Simulation summary

| formula | space group | case | measured | theory | result |
|---|---|---|---|---|---|
| Ca2TaNbO4F2 | Pbcm | - | - | HSE06 | calculated smallest direct gap 2.57 eV |
| Be4GeTe5 | P3m1, no. 156 | - | - | r²SCAN+rVV10 | ΔHf -0.3 eV per atom |
| Bi4MnS7 | P-3m1 | - | - | r²SCAN+rVV10 | bulk modulus B 38 GPa |
| V3CrCoB4 (vanadium chromium cobalt boride) | Cm, no. 8 | - | - | r²SCAN | ΔHf -0.7 eV per atom |
| intermetallic Pd2AgAu2 | Cmmm, no. 65 | - | - | r²SCAN | volume per atom 16 Å³/atom |
| As3Te4 | R-3m | start: r²SCAN | - | G0W0 from r²SCAN | excited-electron lifetime at 2 eV from one-shot GW 6.9 fs; inelastic mean free path of electrons at 2 eV from one-shot GW 6.9 nm; G0W0 hole lifetime at 2 eV 12.5 fs; hole λ_inel (2 eV, G₀W₀) 12.7 nm; inelastic mean free path of electrons at 5 eV from one-shot GW 2.3 nm |
| Mg2CdAs2 | I41/acd | - | - | HSE06 | calculated smallest direct gap 1.49 eV |
| Zr6NbS8 (zirconium niobium sulfide) | Fm-3m, no. 225 | - | - | r²SCAN | volume per atom 18 Å³/atom |
| Sc31N32 (scandium nitride) | Pm-3m, no. 221 | - | - | r²SCAN | shear modulus μ 150 GPa; elastic modulus (E) 363 GPa |
| LiBO2 (lithium metaborate) | I-42d, no. 122 | temperature: 300 | - | r²SCAN | lattice thermal conductivity along the most conductive direction at 300 K (BTE, r2SCAN) 37.79 W m-1 K-1; average LTC at 300 K excluding isotope scattering, from r2SCAN Boltzmann transport calculations 36.92 W m-1 K-1; 4ph scattering rate Γ_4ph normalised by the total rate for heat-carrying modes at 300 K (BTE with r2SCAN force constants) 3.7 %; phonon mean-free-path at a normalised accumulated thermal conductivity of 0.5 at 300 K (Peierls–Boltzmann equation, r²SCAN) 71.7 nm; κ_lat along the a axis at 300 K from the phonon Boltzmann equation in r2SCAN 34.66 W m-1 K-1; lattice contribution to the thermal conductivity along b at 300 K (Boltzmann transport, r2SCAN meta-GGA) 34.66 W m-1 K-1 |
| RbBaTiNbO6 | R3m, no. 160 | - | - | r²SCAN | ΔHf -3.0 eV per atom |
| cubic tin selenide | P213, no. 198 | - | SnSe (Pnma): formation enthalpy = -86.4 kJ/mol | r²SCAN | ΔHf -0.4 eV per atom |
| MgS2O6Cl2 | P-3, no. 147 | - | - | optB86b-vdW | ΔHf -1.5 eV per atom |
| Y2SnSe2 (yttrium tin selenide) | P4/nmm, no. 129 | - | - | rev-vdW-DF2 | total magnetic moment per atom 0.0 μB/atom |
| LiBiSe2 | Fd-3m | - | - | G0W0 with spin-orbit coupling | calculated bandgap 1.5 eV |
| GdBiV2O8 (gadolinium bismuth vanadium oxide) | I-4m2, no. 119 | - | - | HSE06 | MFP below which phonons contribute 50% of κ_lat at 300 K (HSE06, BTE) 8.3 nm; τ_4ph⁻¹/τ_tot⁻¹ for heat-carrying phonons at T = 300 K (HSE06, Boltzmann equation) 17.2 % |
| Pd2P3S | Pbcn, no. 60 | - | - | r²SCAN+rVV10 | ρ 5.37 g cm⁻³; ΔE vs. competing phases 9 meV/atom; atomisation energy per atom 4.26 eV per atom |
| intermetallic NiCu4Al5 | C2/m, no. 12 | - | - | r²SCAN | total magnetic moment per atom 0.0 μB/atom |
| CsRb2Ag2GaS4 | P21/c, no. 14 | - | - | HSE06 | calculated smallest direct gap 3.23 eV |
| HgBS | P-3m1, no. 164 | - | - | r²SCAN+rVV10 | max. eigenvalue of the ωp tensor 4.17 eV |
| Li2YScC2 (lithium yttrium scandium carbide) | R3m, no. 160 | - | - | r²SCAN | Debye average elastic wave velocity (vm) 4.34 km/s; highest acoustic velocity v_max over all propagation directions 8.17 km/s; slowest speed of sound in any crystal direction 3.24 km/s; polycrystalline specific acoustic impedance ρv_L 24.3 MRayl; Cahill's glass limit of the phonon thermal conductivity at 300 K 1.18 W m-1 K-1 |
| HgReO4 (mercury(I) perrhenate) | P-1, no. 2 | - | - | r²SCAN+rVV10 | highest Γ-point phonon frequency without LO–TO splitting 1002 cm⁻¹; frequency of the most intense Raman mode in the 120–400 cm⁻¹ range 159 cm⁻¹; Raman efficiency of the most intense line between 120 and 400 cm⁻¹ 392.6 10⁻⁹ per cm and steradian; peak area of the strongest Raman mode in the 120–400 cm⁻¹ region normalized to the area of the entire spectrum 13 %; total Raman efficiency S_tot in the 120–400 cm⁻¹ window without LO lines 1105.3 10⁻⁹ per cm and steradian |
| TiGeWO6 | P1, no. 1 | - | - | r²SCANh | ΔHf -2.4 eV per atom |
| BeCO3 (beryllium carbonate) | P4122, no. 91 | - | BeCO3 (phase not stated): formation enthalpy = -245 kcal/mol (298.15 K) | r²SCAN | ΔHf -2.1 eV per atom |